Au2CdHfSn2 (11-20) surface (R3m, no. 160), 9.2 Å film
functional: GGA-PBE
calculated band gap: 0.00 eV

strontium hydride (Fm-3m, no. 225)
functional: HSE
calculated band gap: 1.74 eV

WMo2S3Se3, sheet
functional: DFT-LDA
calculated band gap: 1.70 eV

K2NaSbS4 (I-42m, no. 121)
functional: PBE0@PBE
calculated band gap: 4.04 eV